Crystal & System & Functional & Remark & Activation energy for diffusion [eV] \\
\hline
one sulfur atom introduced into the amorphous Ta$_{36}$Si$_{14}$N$_{50}$ structure & single supercell, highest saddle of the minimax percolating path, d(Si) = 2.03 Å, d(Ta) = 2.34, 2.61, 2.63 Å, ZPE-uncorrected & PBEsol on rescaled r2SCAN geometries & not checked against measurements; a cell of the glass isn't fully settled; the settled glass's own saddles weren't calculated, which makes the barrier unsure; a most stable site has a host atom moved to another place, and a lower one may have been missed; for H in metallic glasses such barriers are mostly above the measured ones; a learned potential made the glass & 3.36 \\
one chlorine atom introduced into the amorphous Al$_{60}$Ti$_{40}$ structure & averaged over structural models, ZPE neglected & PBEsol on rescaled r2SCAN geometries & not checked against measurements; a site's energy may be too low, if the glass itself settled; a most stable site has a host atom moved to another place, and a lower one may have been missed; the glass itself settled at a site, which makes this unsure; the chain of hops may not join up in DFT; for H in metallic glasses such barriers are mostly above the measured ones; a learned potential made the glass & 2.09 \\